We ran TASK on r2SCAN geometries on Si-substituted AlSb (F-43m, 3.12% Si occupancy on the Al site, 5.4×10²⁰ cm⁻³) (periodically arranged neutral impurities, cell dimensions from r2SCAN+rVV10 for the undoped crystal, no spin-orbit interaction) (remark: not checked against measurements; the conduction band edge is ill-defined) and found that its minority-spin energy shift of the lowest split CBM component (doped minus undoped) is -0.192 eV, its weight of the conduction band minimum (CBM) state in its lowest split level, minority spin is 27 %, its ΔE_CBM (doped − undoped, 2nd-lowest sublevel, minority spin) is 0.017 eV and its spectral weight of the 2nd-lowest sublevel of the split CB edge for minority spin is 66 %.
We ran PBEsol on a kink in the [001]-oriented step on the (110) surface of wolfram (W) [#229] (from the unreconstructed (14 7 -1) vicinal surface, kink spacing 11.0 Å, terrace width 6.7 Å) and found that its relaxation-induced lowering of the kink energy ε_k is 92 meV and its number of missing neighbors within 3.28 Å per kink, in excess of those of the straight step is 1.
We ran r2SCAN+rVV10 on the etch step *YF2 + HCl(g) → *YF2-Cl + H (on 1 O) (HCl splitting its H-Cl bond) on fluorinated Ia-3 Y2O3(111) carrying 9.3 F per square nanometre (r(Y–O) 2.20, 2.22, 2.28 and 2.33 Å, r(Y–F) 2.29 and 2.38 Å in the initial state, 1.94 nm² cell) (remark: the surface has many forms, and lower ones may exist) and found that its d(Y–Cl) of the new bond in the product is 2.63 angstrom.
When interstitial N in the subsurface of Si-terminated tetragonal WSi2(112) (N coverage 4.8 atoms/nm² (4 per cell), most weakly bound atom at its most stable subsurface site within 2.15 Å of the surface, the rest staying adsorbed) is calculated with RPBE on rescaled rev-vdW-DF2 geometries (remark: the same calculation in rev-vdW-DF2 missed its lab check on pure metals), the energy with respect to surface-adsorbed N is 1.81 eV.
We ran r2SCAN+rVV10 on a gain peak (mostly the umbrella of CH3 bonded to Si) in the infrared difference spectrum (after less before, reacting groups only, field normal to the surface, 20 cm-1 line width) of the step S-H* + SiMe3(NMe2) → S-SiMe3* + HNMe2 on Ge(100)-2×1 saturated with one SH and one H per dimer (SH groups aligned on one side of the row) (cell area 1.3 nm²) (remark: not checked against measurements; the product may have lower forms) and found that its IR intensity gain per cell, expressed as a single line of equal peak height is 15 km/mol.
We ran HSE06+D3(BJ)//r2SCAN+rVV10 on an adsorbed Mg6 cluster on the basal plane of monolayer 1T-HfS2 (minimum-energy configuration found, non-reacted with the surface) (remark: the same calculation in r2SCAN+rVV10 missed its lab check) and found that its energy released per atom on forming the adsorbed cluster from free gas-phase atoms (positive if exothermic) is 1.40 eV and its reaction energy for dissociation into adsorbed fragments of 4 and 2 atoms is 0.66 eV.
When Ge migration by the vacancy mechanism in NbAl3 [I4/mmm] (on Al's site, paired with a vacancy of Al) is calculated with r2SCAN (remark: not checked against measurements), the vacancy–solute binding energy, positive for attraction is 0.39 eV.
When an Ag-on-Al substitution (AgAl) in alpha-aluminium oxide [#167] (charge +1, spin 1/2, about C1 symmetry, nucleus: Ag with 6 O at 1.96 to 2.12 Å, part of the defect and with the most spin) is calculated with DD-PBE0 on HSE06 geometries (remark: transition-metal guests' couplings missed their lab check; the orbital term is left out, and may be large), the (A_∥ − A_iso)/2 for ¹⁰⁷Ag is -25.6 MHz.
When an interstitial O atom close to the interface of a-Al2O3 with bixbyite-type In2O3(001) (0.4 Å deep in the a-Al2O3 layer measured from interface 2, with bonds to 2 Al and 1 In when charged +2, and to 4 Al when charged -2) is calculated with TASK (remark: one site in one model; the defect moves or rebonds away from this site; its depth differs with its charge; a lower state of another sort isn't counted; the same calculation in HSE06 missed its lab check), the U_eff (q = +1) is 0.82 eV.
We ran r2SCAN on a Zn atom (bonded to 4 O; to 5 O without the defect; 3.37 Å from the defect) at an O vacancy (charge +2; the missing O was bonded to 2 In, 1 Ga and 1 Zn; nearest metals Ga at 1.6 Å, Zn at 2.1 Å, In at 2.6 Å, In at 2.8 Å and Zn at 3.4 Å) in amorphous In-Ga-Zn oxide (In:Ga:Zn = 2:1:2) (remark: not checked against measurements; a learned potential made the glass; without the cell's charged background, about 0.2 eV higher per unit of positive charge; with the core hole its sign may differ) and found that its initial-state Zn 1s core-level binding energy shift relative to the Zn average in the defect-free film is 0.31 eV and its ΔE_B(Zn 1s, initial state) with respect to the same site in the defect-free cell is 0.61 eV.
When interstitial C at the coincidence interface of C54 TiSi2(001) with N-terminated wurtzite AlN(000-1) (1 solute per 0.79 nm², 4:9 surface-cell coincidence, twist 0.1°, AlN strain 2.5% and 1.9%, axes set so that a < b < c) is calculated with RPBE (remark: not checked against measurements; an idealized interface, with no sites tried inside the AlN), the energy of the solute at its most stable segregation site minus that at an interstitial site in bulk TiSi2 is -2.16 eV.
When Si(OH)3–N(CH3)SiH3 + H2O (aqueous Si–N cleavage, SiCN cluster model) (3 additional explicit water molecules, pure water, associative mechanism) is calculated with ωB97M-V/C-PCM//B3LYP-D4 (remark: this method missed its lab check; in ωB97M-V/SMD it lies below a neighboring minimum, so is no barrier from that side), the free energy of the Si–O bond-forming transition state TS1 relative to the isolated reactants at 25 °C is 81.3 kJ mol⁻¹.
When [Ge(OH)6]2- + C7H6O3 = [Ge(C7H4O3)(OH)4]2- + 2 H2O (aqueous) (ligand, in any protonation state: salicylate) is calculated with r2SCAN-D4/SMD//B3LYP-D4 with no outer waters (remark: not checked against measurements, and ωB97M-V/SMD's mean absolute error on binding constants is 9.3 log units), the base-10 logarithm of the equilibrium constant at 25 °C is 13.0.
When the vapor-phase ligand metathesis of RhF6 with Ga(CH3)3 giving Rh(CH3)F5 and Ga(CH3)2F is calculated with PBE0-D3(BJ)//ωB97X-D3(BJ) (remark: not checked against measurements; a species has a lower, rearranged form; a species is a high-lying quartet, not what would really form), the H(products) − H(reactants) at 298 K is -192.8 kJ mol⁻¹.
We ran RPBE on migration of H interstitials along the (110) twin boundary in NiSi with the MnP structure (remark: not checked against measurements) and found that its ΔE_m ([001]) is 0.26 eV, its ΔE_m ([1-10]) is 0.26 eV, its minimum migration barrier over directions, relative to the bulk value is 0.00 eV and its migration barrier in the easiest direction minus the bulk's, plus the segregation energy is -0.08 eV.
When an In-on-Ta substitution (InTa) in tantalum mononitride (TaN) [#189] (most favorable crystallographically distinct site) is calculated with optB86b-vdW on r2SCAN geometries (remark: not checked against measurements; may not be converged with the cell's size), the solution energy of In relative to bulk In and bulk Ta is 4.00 eV.